monoclinic Na$_4$InGa$_3$Bi$_2$Sb$_{14}$ (#6)
functional: r2SCAN+rVV10
formation energy per atom: -0.2 eV atom⁻¹